According to LDA, monoclinic (P21/c) ZrO2 with Ce on 6.25% of the cation sites (clamped to the polar phase's (001) plane at -1% biaxial strain, in its own lowest orientation, one quasi-random Zr30Ce2O64 cell) (remark: not checked against measurements) has a film energy relative to the polar orthorhombic phase (Pca2_1) film of -15.4 meV per formula unit. According to r2SCAN, polar orthorhombic (Pca21) Hf<sub>0.5</sub>Zr<sub>0.5</sub>O<sub>2</sub> with Ge on 6.25% of the cation sites (Hf<sub>15</sub>Zr<sub>15</sub>Ge<sub>2</sub>O<sub>64</sub> SQS supercell, one configuration, matched to the polar phase's (111) plane at 0% biaxial strain, own lowest-energy orientation) (remark: not checked against measurements) has a film energy relative to the polar orthorhombic phase (Pca2_1) film of 0.0 meV per formula unit.